## substitutional C on the Se site in a freestanding puckered GeSe monolayer
r2SCAN+rVV10 with spin–orbit coupling results
remark: such values missed their lab check
transition level above valence band (-1/-2): 1.69 eV
transition level below conduction band (-1/-2): -0.12 eV
transition level relative to the vacuum level (-1/-2): -3.28 eV

## rhombohedral MoS2, aluminum interstitial
G0W0 from r2SCAN + r2SCAN+rVV10 relaxation energies results
remark: a charge may not be stable; a lower state may be missing; an unsure finite-size correction; not converged with the cell's size; not checked against measurements
transition level above valence band (+3/+2): -0.06 eV

## adatom of H on free-standing monolayer WS2 (2H) under 2% biaxial compression
r2SCAN+rVV10 with spin–orbit coupling results
remark: the same atoms are lower as another defect; such values missed their lab check
transition level above valence band (+1/0): 0.71 eV
transition level below conduction band (+1/0): 1.05 eV
transition level relative to the vacuum level (+1/0): -4.94 eV

## substitutional rhenium on the zirconium sublattice of an unsupported β-ZrNCl monolayer
r2SCAN+rVV10 results
remark: such values missed their lab check
transition level above valence band (+2/+1): 0.37 eV
transition level below conduction band (+2/+1): 1.82 eV
transition level relative to the vacuum level (+2/+1): -6.57 eV

## alpha-Si3N4, lanthanum at the silicon position, on the 6c site with 4 N neighbours at a mean 1.74 Å
hybrid DFT (HSE06) results
remark: less sure for a partly filled d or f shell; the host's gap may be too narrow; not checked against measurements
transition level above valence band (0/-1): 2.26 eV
transition level below conduction band (0/-1): 3.87 eV

## adjacent V_Mo + H_ads pair (substitutional vanadium plus adatom) in freestanding 1L-MoTe2 (2H)
r2SCAN+rVV10 with spin–orbit coupling results
remark: the same atoms are lower as another defect; such values missed their lab check
transition level above valence band (0/-1): 1.16 eV
transition level below conduction band (0/-1): -0.12 eV
transition level relative to the vacuum level (0/-1): -3.79 eV
transition level above valence band (-1/-2): 1.73 eV
transition level below conduction band (-1/-2): -0.69 eV
transition level relative to the vacuum level (-1/-2): -3.22 eV

## monoclinic HfO2, complex formed by indium at the hafnium position and a missing oxygen atom, on the O site with 3 Hf neighbours at a mean 2.08 Å, net spin 1 μB at charge 0 and 0 μB at charge -1
HISS results
remark: one charge is never the lowest (negative U); this method missed its lab check
transition level above valence band (0/-1): 3.96 eV
transition level below conduction band (0/-1): 2.61 eV

## Pt adatom on free-standing monolayer h-BN
hybrid DFT (HSE06) results
remark: such values missed their lab check
transition level above valence band (+1/0): -0.02 eV
transition level relative to the vacuum level (+1/0): -6.59 eV
transition level above valence band (0/-1): 4.26 eV
transition level relative to the vacuum level (0/-1): -2.31 eV

## a-In-Zn-O (In:Zn = 1:3) containing an O_i defect, mean over sites
hybrid DFT (HSE06) results
remark: a learned potential made the glass; not checked against measurements, and a related check on crystals missed
transition level above valence band (0/-2): 1.51 eV

## Si_Hf in free-standing monolayer 1T-HfS2
hybrid DFT (HSE06) results
remark: one charge is never the lowest in HSE06 (negative U); such values missed their lab check
transition level above valence band (+2/+1): 0.51 eV
transition level below conduction band (+2/+1): 1.67 eV
transition level relative to the vacuum level (+2/+1): -6.55 eV
transition level above valence band (+1/0): -0.03 eV
transition level below conduction band (+1/0): 2.22 eV
transition level relative to the vacuum level (+1/0): -7.09 eV

## Cu dissolved interstitially in a-SiCN:H with 21% H, mean over cells' lowest sites
HSE06 on r2SCAN geometries results
remark: not checked against measurements; the glass is a bond-switching model; the guest binds to a flaw of the glass in some cells; an electronic state is unsure; inside a band
transition level above valence band (+2/+1): -0.20 eV

## wurtzite AlN [P63mc], Ti on Al's site
DD-RSH-CAM results
remark: less sure for a partly filled d or f shell; this method missed its lab check
transition level above valence band (+1/0): 3.91 eV
transition level below conduction band (+1/0): 2.49 eV
transition level above valence band (0/-1): 5.48 eV
transition level below conduction band (0/-1): 0.92 eV